With r2SCAN, we obtain for SiC (carborundum) (space group F$\bar{4}$3m, #216) (in compression along [100], other stresses relaxed) a distance between the Si-C neighbours that the load stretches most (at 10% compressive strain) of 1.865 Å, a distance between the Si-C neighbours that the load stretches most (at 12% compressive strain) of 1.863 Å, a distance between the Si-C neighbours that the load stretches most (at 14% compressive strain) of 1.862 Å, a distance between the Si-C neighbours that the load stretches most (at 16% compressive strain) of 1.861 Å, a distance between the Si-C neighbours that the load stretches most (at 18% compressive strain) of 1.861 Å and a distance between the Si-C neighbours that the load stretches most (at 20% compressive strain) of 1.861 Å.